orthorhombic Si2GeO6 in C222 / r2SCAN / mean separation ⟨d⟩ between germanium and its 4 closest neighbors 1.727 Å
monoclinic Zn2Ge2AsSb3 in C2 / r2SCAN / mean separation ⟨d⟩ between germanium and its 4 closest neighbors 2.609 Å